Calculated properties

[LAK] AlInAsN (Pmm2): avg. Fermi velocity v_F = 7.909 10⁵ m/s
[GGA-PBEsol] GdBa (Pm-3m): avg. Fermi velocity v_F = 1.760 10⁵ m/s, highest spin magnetic moment among all atomic sites = 7.119 Bohr magnetons
[GGA-PBE] ruthenium (P6_3/mmc): avg. Fermi velocity v_F = 5.019 10⁵ m/s
[TPSS] hcp iridium (remark: doubtful): avg. Fermi velocity v_F = 5.243 10⁵ m/s